We ran r2SCAN-D4/SMD//B3LYP-D4 on Ga-P bond breaking by H2O in the water-solvated Ga(OH)2(H2O)-PH2 cluster model of GaP (3 further explicit waters, in pure water, hydrolysis) (remark: this method missed its lab check; includes the metal's uptake of water; the metal may hold too few waters) and found that its Gibbs energy of the reactant complex relative to the separated reactants (25 °C) is -16.8 kJ/mol, its Gibbs energy of the first transition state relative to the separated reactants (H transfer, 25 °C) is 38.2 kJ/mol, its Gibbs energy of the intermediate relative to the separated reactants (with the bond whole and no new group other than water on the metal, 25 °C) is -2.9 kJ/mol and its Gibbs energy of the product complex relative to the separated reactants (25 °C) is -16.3 kJ/mol.
We ran LDA on a 5-layer stack of BN in Ab Ba Ac Ba Ab stacking (sites lettered from the bottom, anions in capitals) (remark: not checked against measurements) and found that its valence band maximum relative to the vacuum above is -6.131 eV and its conduction band minimum relative to the vacuum above is -1.971 eV.
We ran r2SCAN+rVV10//rev-vdW-DF2 on RuH2(PF3)2* → RuH2(PF3)* + PF3* on Ru/Si-terminated RuSi(110) with the CsCl structure (remark: the same calculation in rev-vdW-DF2 missed its lab check; the barrier may be too low, as DFT didn't follow the whole path) and found that its activation barrier from the adsorbed reactant is 1.03 eV.
We ran r2SCAN-D4//ωB97X-D3(BJ) on dissociative electron ionisation of an isolated CrI2 molecule into CrI⁺, atomic iodine and 2 outgoing electrons (remark: not checked against measurements; includes a large, rough spin-orbit shift) and found that its thermochemical threshold energy at 0 K is 10.43 eV.
We ran r2SCAN ΔSCF on r2SCAN+rVV10 geometries on an I atom (bonded to Zn of the surface; accepting an H bond from O) of reacted SiH2I2 (split into SiH2 (on O), I (on Zn) and I (on In)) on amorphous InGaZnO4 with 6.9 OH groups/nm² (coverage 0.86 per nm²) (remark: not checked against measurements; one small patch, and a learned potential made the glass; the surface is metastable, as it has a lower form; other products may be lower) and found that its core-level I 3d5/2 binding-energy shift (relative to I bonded to Si in gaseous SiH2I2) is -2.78 eV, its initial-state part of the I 3d5/2 shift (relative to I bonded to Si in gaseous SiH2I2) is -1.64 eV and its final-state (screening) part of the I 3d5/2 shift (relative to I bonded to Si in gaseous SiH2I2) is -1.14 eV.
When amorphous indium zinc oxide (In:Zn = 1:1 in atomic ratio) with interstitial hydrogen (162-atom sample no. 5) is calculated with r2SCAN (remark: a learned potential made the glass; not checked against measurements; the RPA puts such levels lower in energy; the trap may ionise in a larger cell), the transition level below conduction band (+1/-1, between each charge's most stable site) is -1.04 eV.
When free-standing 2H-MoS2 monolayer with Pd at the Mo site is calculated with rev-vdW-DF2, the most stable charge with Fermi level in mid gap is 0.00 e.
We ran B3LYP-D4/C-PCM on the aqueous cleavage of the Si-O bond of Si(OH)F2-OSiH3 (a cluster model of SiO2) by F⁻ (no further explicit waters, etchant at 1 mol/L, associative path) (remark: this method missed its lab check; with so few waters the separated reactants lie too high, so the etchant seems too reactive) and found that its Gibbs energy rise at 25 °C (between the two points that set ωB97M-V's barrier) is 94.3 kJ/mol.